Simulation summary

Zr₃TaN₄ (No. 166), neutral vacant nitrogen site (next to 6 Zr), 32-atom cell, from the pure elements / HSE06 (remark: doubtful: it includes the strain energy of another functional's geometry) / formation energy: 3.23 eV
(10-10)-oriented RhNi₂Te₆ surface (No. 162), 5.8 Å film / r2SCAN / N(E) within ~0.2 eV of EF: 0.929 states/eV per atom
TbZn₃ (No. 62) / PBEsol / net spin moment: 1.54 Bohr magnetons per atom
TiNi₂Si₂ (No. 139), silicon-site aluminum, 25% Al / TPSS / N(E) within ~0.4 eV of EF: 0.727 states/eV per atom